{"compound": "AgCaF3", "space_group": "R3c", "method": "r2SCAN+rVV10", "volume [Å³/atom]": 15.2}
{"compound": "LiInGeS4", "space_group": "Imma", "method": "r2SCAN+rVV10", "volume [Å³/atom]": 19.7}
{"compound": "HfTaHg5Te", "space_group": "P4/nmm", "method": "r2SCAN+rVV10", "volume [Å³/atom]": 24.5}
{"compound": "Mg2Ir3Si", "space_group": "Cmcm", "system": "no spin", "method": "DFT (r2SCAN)", "volume [Å³/atom]": 15.4}